Computed values

| Crystal | Case | Method | Remark | Result |
|---|---|---|---|---|
| a-Si3N4 surface bearing 4.3 NH2 groups and 4.3 NH groups per nm² | reaction [C5H7O2]* + Ru(dmbd)(CO)3 → [C5H7O2]Ru(dmbd)(CO)2* + CO (Ru(dmbd)(CO)3 = tricarbonyl(2,3-dimethylbutadiene)ruthenium) at a full inhibitor layer of acetylacetone (enol) (bound by Hacac + NH2* → C5H7O2* + NH3; 3.4 per nm²), 10 Pa gas pressure, 1.16 nm² cell | transition-state theory on rev-vdW-DF2//r²SCAN+rVV10 | not checked against measurements; an unconfirmed saddle; its edge-sharing tetrahedra may be unusually reactive; one patch of a glass that a learned potential made; the slab has a lower form; with estimated vibrations | Arrhenius activation energy of the reaction from the adsorbed state (250 °C) 1.55 eV; log10 of the rate constant of the reaction from the adsorbed state in s⁻¹ (250 °C) -0.7; log10 of the reverse rate constant in s⁻¹ (250 °C) 7.9; log10 of the reaction probability per collision (250 °C) -15.2 |
| amorphous Al2O3 with 7.2 OH/nm² | reaction O-H* + GaMe3 → O-GaMe2* + CH4 (GaMe3 = trimethylgallium) at a full inhibitor layer of aniline (bound by aniline + OH* → C6H6N* + H2O; 4.5 per nm²), 10 Pa gas pressure, 1.11 nm² cell | transition-state theory on HSE06-D3(BJ)//r²SCAN+rVV10 | not checked against measurements; one patch of a glass that a learned potential made; the slab has a lower form; with estimated vibrations | Arrhenius activation energy of the reaction from the adsorbed state (250 °C) 1.47 eV; log10 of the rate constant of the reaction from the adsorbed state in s⁻¹ (250 °C) -5.6; log10 of the reverse rate constant in s⁻¹ (250 °C) 2.6; log10 of the reaction probability per collision (250 °C) -18.6 |
| Ru (0001), bare | reaction HfCl4 → HfCl3* + Cl* at a full inhibitor layer of benzaldehyde (bound by benzaldehyde → C7H5O* + ½ H2; 2.5 per nm²), less one molecule per cell,, 10 Pa gas pressure, 1.57 nm² cell | transition-state theory on optB88-vdW//r²SCAN+rVV10 | not checked against measurements; an unconfirmed saddle; the inhibitors move aside, over an unknown barrier; with estimated vibrations | Arrhenius activation energy of the reaction from the adsorbed state (250 °C) 0.75 eV; log10 of the rate constant of the reaction from the adsorbed state in s⁻¹ (250 °C) 5.9; log10 of the forward rate per site in s⁻¹, ignoring the reverse reaction (250 °C) 4.1 |
| methylated a-SiO2 representing SiOCH, with surface densities of 2.8 nm⁻² for Si-CH3 and 1.4 nm⁻² for OH | reaction O-H* + SiMe3(NMe2) → O-SiMe3* + HNMe2 (SiMe3(NMe2) = (dimethylamino)trimethylsilane), 10 Pa gas pressure, 1.45 nm² cell | transition-state theory on HSE06-D3(BJ)//r²SCAN+rVV10 | r2SCAN+rVV10 missed its lab check on sticking probabilities; one patch of a glass that a learned potential made; the slab may have a lower form | Arrhenius activation energy of the reaction from the adsorbed state (250 °C) 0.64 eV; log10 of the rate constant of the reaction from the adsorbed state in s⁻¹ (250 °C) 5.7; log10 of the reverse rate constant in s⁻¹ (250 °C) -1.3; log10 of the reaction probability per collision (250 °C) -4.9 |
| W (110), bare | reaction HfCl4 → HfCl3* + Cl* at a full inhibitor layer of 1-hexyne (bound by BuCCH → C6H9* + ½ H2; 5.4 per nm²), 10 Pa gas pressure, 1.48 nm² cell | transition-state theory on r²SCAN+rVV10 | not checked against measurements; from a constrained structure, not a true saddle; the inhibitors move aside, over an unknown barrier; the top may be a constrained point on the way into the layer; with estimated vibrations | Arrhenius activation energy of the reaction from the adsorbed state (250 °C) 2.07 eV; log10 of the prefactor of the reaction from the adsorbed state in s⁻¹ (250 °C) 12.1; log10 of the rate constant of the reaction from the adsorbed state in s⁻¹ (250 °C) -7.8; log10 of the forward rate per site in s⁻¹, ignoring the reverse reaction (250 °C) -17.0 |
| TiN(111) covered by a complete O layer continuing the N sublattice, with H on one third of the O atoms | reaction O-H* + Ru(EtCp)2 → O-Ru(EtCp)* + EtCpH (Ru(EtCp)2 = bis(ethylcyclopentadienyl)ruthenium), 10 Pa gas pressure, 0.93 nm² cell | transition-state theory on optB88-vdW//r²SCAN+rVV10 | r2SCAN+rVV10 missed its lab check on sticking probabilities; a higher saddle may lie on the way; crowded by its periodic images; the path was followed in a higher electronic state; the saddle covers only part of the step | Arrhenius activation energy of the reaction from the adsorbed state (250 °C) 1.96 eV; log10 of the rate constant of the reaction from the adsorbed state in s⁻¹ (250 °C) -5.9; log10 of the reverse rate constant in s⁻¹ (250 °C) 9.8; log10 of the reaction probability per collision (250 °C) -10.8 |
| amorphous HfO2 with 6.7 OH/nm² | reaction OH* + HexSH → C6H13S* + H2O (HexSH = hexanethiol), 10 Pa gas pressure, 1.19 nm² cell | transition-state theory on HSE06-D3(BJ)//r²SCAN+rVV10 | r2SCAN+rVV10 missed its lab check on sticking probabilities; a higher saddle may lie on the way; an approximate top, which may be no true saddle; one patch of a glass that a learned potential made | Arrhenius activation energy of the reaction from the adsorbed state (250 °C) 0.34 eV; log10 of the rate constant of the reaction from the adsorbed state in s⁻¹ (250 °C) 9.2; log10 of the reverse rate constant in s⁻¹ (250 °C) 10.8; log10 of the reaction probability per collision (250 °C) 0.0 |